{"compound": "SiO₂ in the amorphous state", "system": "one triplet O2 molecule, at one cell's bottleneck, in a ring of 9 Si and 9 O atoms, centred 2.25 Å from the nearest atom of the undisturbed glass, closest contact O to O 2.56 Å", "method": "r2SCAN+rVV10", "remark": "a learned potential made the glass; the search can miss sites where the gas takes an electron or reacts", "length of the hop over the barrier [Å]": 6.2, "largest net move of an atom of the glass in the hop over the barrier [Å]": 0.2, "barrier of that single hop from its shallower side (at coarser settings) [eV]": 0.76, "barrier of that single hop from its deeper side (at coarser settings) [eV]": 0.86}